hybrid DFT (HSE06) run on FrAgCuPo2 (I-4m2) finished: min. optical phonon freq. at Γ (imag. as negative) = 31.44 cm⁻¹